Formula & Space group & Theory & Result \\
\hline
SrPt₂In₂ & P2₁/m & r2SCAN meta-GGA & strontium 4d density of states at the Fermi energy per eV per strontium atom 0.35; platinum 5d density of states at the Fermi energy per eV per platinum atom 0.26; indium 5s density of states at the Fermi energy per eV per indium atom 0.090; indium 5p density of states at the Fermi energy per eV per indium atom 0.49 \\
Sr₂Pd₆SnB & R3̄m & r2SCAN meta-GGA & strontium 4d density of states at the Fermi energy per eV per strontium atom 0.28; palladium 4d density of states at the Fermi energy per eV per palladium atom 0.20; tin 5s density of states at the Fermi energy per eV per tin atom 0.022; tin 5p density of states at the Fermi energy per eV per tin atom 0.72; boron 2p density of states at the Fermi energy per eV per boron atom 0.51 \\
FeCo₂Al₄ & I4/mmm & r2SCAN meta-GGA & iron 3d density of states at the Fermi energy per eV per iron atom 0.24; cobalt 3d density of states at the Fermi energy per eV per cobalt atom 0.35; aluminum 3p density of states at the Fermi energy per eV per aluminum atom 0.10 \\
CaNi₂Zn₄ & I4/mmm & r2SCAN meta-GGA & calcium 3d density of states at the Fermi energy per eV per calcium atom 0.68; nickel 3d density of states at the Fermi energy per eV per nickel atom 0.67; zinc 3d density of states at the Fermi energy per eV per zinc atom 0.011 \\
SrMgZn2In & Imm2 & r2SCAN meta-GGA & strontium 4d density of states at the Fermi energy per eV per strontium atom 0.65; zinc 3d density of states at the Fermi energy per eV per zinc atom 0.007; indium 5s density of states at the Fermi energy per eV per indium atom 0.037; indium 5p density of states at the Fermi energy per eV per indium atom 0.82 \\
ScPt₂Al₂ & P2₁/m & r2SCAN meta-GGA & scandium 3d density of states at the Fermi energy per eV per scandium atom 0.47; platinum 5d density of states at the Fermi energy per eV per platinum atom 0.13; aluminum 3p density of states at the Fermi energy per eV per aluminum atom 0.22 \\
Rh₄Pt₂In₂B & I4/mmm & r2SCAN meta-GGA & rhodium 4d density of states at the Fermi energy per eV per rhodium atom 1.25; platinum 5d density of states at the Fermi energy per eV per platinum atom 0.71; indium 5s density of states at the Fermi energy per eV per indium atom 0.12; indium 5p density of states at the Fermi energy per eV per indium atom 0.089; boron 2p density of states at the Fermi energy per eV per boron atom 0.12 \\
Ag₄Sb₃Se₈ & R3̄m & r2SCAN+rVV10 & silver 4d density of states at the Fermi energy per eV per silver atom 0.24; antimony 5s density of states at the Fermi energy per eV per antimony atom 0.40; antimony 5p density of states at the Fermi energy per eV per antimony atom 0.041; selenium 4p density of states at the Fermi energy per eV per selenium atom 0.81 \\